DFT results

Task: estimate the HSE06 on r²SCAN geometries result for an H atom (of a hydroxyl; nearest O at 0.970 and 2.40 Å; its O has In at 2.18 Å (which has 6 O), In at 2.18 Å (5 O), In at 2.57 Å (6 O)) at interstitial H (charge +1; as a hydroxyl; nearest metals In at 2.6 Å, In at 2.6 Å, In at 2.8 Å, In at 2.8 Å and In at 3.5 Å) in non-crystalline In2O3 (remark: such values missed their lab check, which had only other elements; a learned potential made the glass).
Answer: ²H quadrupole coupling constant C_Q 0.294 MHz and quadrupole asymmetry parameter η 0.05

Q: What does r²SCAN ΔSCF on r²SCAN+rVV10 geometries give for a surface Ru atom (bonded to 2 H and 9 Ru, and to Al of the adsorbate; level with the adsorbate-free surface's top heavy atom; one of 2 alike) beside reacted AlMe2(OiPr) (split into C4H10AlO (on Ru) and CH4 (with H from the slab, with no bond to the surface)) on Ru(0001) with one fcc-bound H atom per top-layer Ru atom (coverage 0.99 per nm²) (remark: its lab check passed, but had no case like this; other products may be lower)?
A: The Fermi-referenced Ru 3d5/2 XPS binding energy calibrated to a single measured peak is 279.66 eV, the Ru 3d5/2 chemical shift referenced to the substrate's own Ru 3d5/2 line is -0.33 eV, the Ru 3d5/2 initial-state shift vs. the substrate line is -0.34 eV and the Ru 3d5/2 XPS shift due to final-state effects, measured from the substrate's own peak is 0.01 eV.

Task: estimate the hybrid DFT (HSE06) result for a Si dangling bond (backed by two N and one O) with B in place of the Si near the interface of SiO2 on Si3N4 (0.7 Å into the amorphous Si3N4 from interface 2) (remark: one site in one model).
Answer: net spin polarization N↑ − N↓ in charge state 0 0.00 Bohr magnetons, nearest-neighbour distance of the B atom (B–O), q = 0 1.356 Å and q_IAO(B), charge state 0 0.50 e

Q: What does HSE06 + one-dimensional multiphonon theory give for a potassium interstitial (K_i) in alpha-quartz silica in P3221 (net spin 1 μB at charge 0 and 0 μB at charge -1, in a metastable form at charge 0) (remark: one charge is never the lowest (negative U); near or past the s-wave limit, so it only shows fast capture; depends on where the coupling is taken; such values missed their lab check badly, and real capture can be far faster)?
A: The σn(T = 300 K) for direct multiphonon capture of an electron at a defect of charge 0 is 5.8e-14 cm², the σn(T = 150 K) for direct multiphonon capture of an electron at a defect of charge 0 is 6.4e-14 cm², the σn(T = 450 K) for direct multiphonon capture of an electron at a defect of charge 0 is 5.8e-14 cm², the direct multiphonon electron capture coefficient at room temperature for the defect in charge state 0 is 9.6e-07 cm³/s and the activation energy of the electron capture cross-section near 300 K, charge state 0 is 0.00 eV.